Computed values

Compound & Case & Method & Remark & Result \\
\hline
splitting of Co(CO)2(NO)* into Co(CO)2* + NO* on the mixed cobalt/silicon-terminated CoSi2(110) surface & - & harmonic transition-state theory on rev-vdW-DF2 & this method missed its lab check on barriers & log10(kf/s⁻¹) at 200 °C 7.3 \\
the reaction CHCHC* → CHC* + CH* on Ir(211) precovered with 5.5 O per nm² & 1.09 nm² cell & harmonic transition-state theory on RPBE//rev-vdW-DF2 & - & log10(kf/s⁻¹) at 200 °C -2.4; log10(kf/s⁻¹) at 300 °C 0.4; log10(kf/s⁻¹) at 400 °C 2.3; log10 of the reverse reaction rate per site in s⁻¹ at unit coverages and 300 °C -5.1 \\
decomposition of surface-bound CoH(PF3)4 to surface-bound Co(PF3)4 and hydrogen adatom on Co(0001) & - & harmonic transition-state theory on RPBE//rev-vdW-DF2 & it probably has a faster way to split; the reactant is unbound in this method, so this means little & log10(kf/s⁻¹) at 200 °C 3.1; log10(kf/s⁻¹) at 300 °C 4.6; log10(kf/s⁻¹) at 400 °C 5.7 \\
SiClI2(ads) → SiI2(ads) + Cl(ads) on tetragonal MoSi2(110) (Mo/Si termination) & - & harmonic transition-state theory on rev-vdW-DF2 & this method missed its lab check on barriers & log10(kf/s⁻¹) at 200 °C 6.8; log10(kf/s⁻¹) at 300 °C 7.8; log10(kf/s⁻¹) at 400 °C 8.5; log10 of the reverse reaction rate per site in s⁻¹ at unit coverages and 300 °C 7.5 \\
reaction SiH3N(CH3)2* → N(CH3)2* + SiH3* on the Co/Si termination of CoSi(100) precovered by iPr-amd at 1.3 per nm² & 1.56 nm² cell, iPr-amd: N,N'-diisopropylacetamidinate & harmonic transition-state theory on rev-vdW-DF2 & this method missed its lab check on clean surfaces' barriers; it may split as it lands; the program warned about an electronic state; only an estimate, as no saddle converged; may be too fast, as any rise to the separated fragments isn't counted & log10(kf/s⁻¹) at 200 °C 1.7; log10(kf/s⁻¹) at 300 °C 3.7; log10(kf/s⁻¹) at 400 °C 5.1 \\
reaction RhCp(CO)2* → Rh(cyclo[CCHCHCHCH])(CO)2* + H* on Rh(100) & - & harmonic transition-state theory on rev-vdW-DF2 & this method missed its lab check on barriers; an adsorbate's ring lies on the surface, and has nearly left its metal & log10(kf/s⁻¹) at 200 °C 9.0; log10(kf/s⁻¹) at 300 °C 9.7; log10(kf/s⁻¹) at 400 °C 10.3; log10 of the reverse reaction rate per site in s⁻¹ at unit coverages and 300 °C 3.2 \\
Si2Cl6* splitting into 2 SiCl3* on Si-terminated TaSi2(10-12) precovered with 5.2 I per nm² & slab area 1.53 × 10⁻¹⁴ cm² per cell & harmonic transition-state theory on RPBE//rev-vdW-DF2 & only an estimate, as no saddle converged; may be too fast, as any rise to the separated fragments isn't counted; the reactant is unbound in this method, so this means little & log10(kf/s⁻¹) at 200 °C -8.5; log10(kf/s⁻¹) at 300 °C -4.5; log10(kf/s⁻¹) at 400 °C -1.7 \\
the reaction Ti(CH3)2* → Ti(CH3)* + CH3* on Si/Ti-terminated C54-TiSi2(131) (axes a < b < c) & - & harmonic transition-state theory on optB88-vdW//rev-vdW-DF2 & the same calculation in rev-vdW-DF2 missed its lab check on barriers; the surface itself rearranges; no saddle was found on the path & log10(kf/s⁻¹) at 200 °C 2.5; log10(kf/s⁻¹) at 300 °C 4.7; log10(kf/s⁻¹) at 400 °C 6.0; log10 of the reverse reaction rate per site in s⁻¹ at unit coverages and 300 °C 13.0 \\